First-principles data

Within RPBE//r2SCAN+rVV10, the ligand transfer F* + Al(C2H5)3 → C2H5* + AlF(C2H5)2, which hands C2H5 to a top Si atom (originally bonded to 3 O and 1 F) on α-cristobalite SiO2(101) with 4.9 F per nm² (1.63 nm² cell) (remark: r2SCAN+rVV10 missed its lab check on barriers; a higher saddle may lie on the way) is found to have an activation barrier (from the adsorbed state) of 1.20 eV, a transition-state energy (relative to the separated reactants) of 1.57 eV, a reverse barrier (from the adsorbed products) of 1.75 eV and an overall barrier (largest rise from any state to a later one, desorption included) of 1.57 eV.